Computed values

- gaseous LaCp2H⁻, doublet, anion of: bis(cyclopentadienyl)hydridolanthanum: ωB97X-D3(BJ) distance from the La centre to the nearest ligand C atom 2.788 Å, longest La(center)–C(ligand) distance 2.842 Å, center–ligand internuclear distance R(La–H) 2.210 Å, Cp(centroid)–La–Cp(centroid) angle 126 deg, ∠(Cp_cent–La–H) 103 deg